DFT results

| Compound | Symmetry | Case | Method | Remark | Result |
|---|---|---|---|---|---|
| Mg2Pt | P6222 | on the lattice of Mg2Ni | PBEsol | - | D(E) averaged from about 0.4 eV below to about 0.4 eV above E_F 0.350 states/eV per atom |
| hexagonal Co₂Mg | P6₃/mmc | ISPIN = 1 | LDA | doubtful | D(E) averaged from about 0.4 eV below to about 0.4 eV above E_F 1.324 states/eV per atom |
| Pb6C5Ge | R3 | - | LDA | - | D(E) averaged from about 0.4 eV below to about 0.4 eV above E_F 0.079 states/eV per atom |
| AuAg9In2 | Cmmm | +2.4% biaxial strain in the (001) plane | optB88-vdW | - | D(E) averaged from about 0.4 eV below to about 0.4 eV above E_F 0.299 states/eV per atom |
| FeB-type hafnium monosilicide | - | - | r²SCAN | - | D(E) averaged from about 0.4 eV below to about 0.4 eV above E_F 0.245 states/eV per atom |
| CdSn5Se6 | Cmm2 | +1% uniaxial strain along [010] | rVV10 | - | D(E) averaged from about 0.4 eV below to about 0.4 eV above E_F 0.179 states/eV per atom; strain-induced change in total energy 0.386 meV atom⁻¹; uniaxial stress (+ tensile, − compressive) 0.460 GPa |
| hexagonal Co₆LuGe₆ | P6/mmm | - | PBEsol | - | D(E) averaged from about 0.4 eV below to about 0.4 eV above E_F 0.691 states/eV per atom |
| monoclinic TiCrCN | Cm | biaxial ε_∥ = +0.75%, (001) plane | PBEsol | - | D(E) averaged from about 0.4 eV below to about 0.4 eV above E_F 0.388 states/eV per atom; maximum atom-resolved spin moment 1.759 Bohr magnetons; strain-induced change in total energy 1.793 meV atom⁻¹; mean in-plane stress σ_∥ (positive = tensile) 4.446 GPa |